When the gas-phase reaction ReI2 → ReI + I is calculated with PBE0-D3(BJ), the length of the Re-I bond to the dissociating ligand before dissociation is 2.604 Å, the Σ(Wiberg-Mayer bond orders) to the leaving ligand is 0.83, the relaxed force constant of the bond that breaks is 183 N/m, the QTAIM charge of the leaving ligand in the reactant is -0.42 e and the vertical bond dissociation energy, electronic energy only is 361 kJ/mol.